{"formula": "ZrAu4Ga2", "sg": "R-3m", "xc": "r2SCAN", "mean Bader charge (Zr) [e]": 1.81, "mean Bader charge (Au) [e]": -0.74, "mean Bader charge (Ga) [e]": 0.58}
{"formula": "intermetallic Mg5AgGa4", "sg": "P4/mmm", "xc": "r2SCAN", "mean Bader charge (Mg) [e]": 1.55, "mean Bader charge (Ag) [e]": -1.63, "mean Bader charge (Ga) [e]": -1.53}
{"formula": "NaSr3Y(PO4)3F", "sg": "P-3", "xc": "r2SCAN", "mean Bader charge (Na) [e]": 0.90, "mean Bader charge (Sr) [e]": 1.69, "mean Bader charge (Y) [e]": 2.34, "mean Bader charge (P) [e]": 3.86, "mean Bader charge (O) [e]": -1.59, "mean Bader charge (F) [e]": -0.86}
{"formula": "intermetallic HfZr5In4", "sg": "P4/mmm", "xc": "r2SCAN", "mean Bader charge (Hf) [e]": 0.12, "mean Bader charge (Zr) [e]": 0.68, "mean Bader charge (In) [e]": -0.89}
{"formula": "Ba3La2Cr2Ti3O15", "sg": "Cmmm", "xc": "r2SCAN+U", "mean Bader charge (Ba) [e]": 1.57, "mean Bader charge (La) [e]": 2.17, "mean Bader charge (Cr) [e]": 1.87, "mean Bader charge (Ti) [e]": 2.36, "mean Bader charge (O) [e]": -1.32}
{"formula": "intermetallic La4CoAl", "sg": "F-43m", "xc": "r2SCAN", "mean Bader charge (La) [e]": 0.67, "mean Bader charge (Co) [e]": -1.59, "mean Bader charge (Al) [e]": -1.06}
{"formula": "intermetallic SrPtZn2", "sg": "R3m", "xc": "r2SCAN", "mean Bader charge (Sr) [e]": 1.39, "mean Bader charge (Pt) [e]": -1.49, "mean Bader charge (Zn) [e]": 0.05}
{"formula": "Cu3MnSe2S2", "sg": "C2", "xc": "r2SCAN", "mean Bader charge (Cu) [e]": 0.58, "mean Bader charge (Mn) [e]": 1.16, "mean Bader charge (Se) [e]": -0.63, "mean Bader charge (S) [e]": -0.82}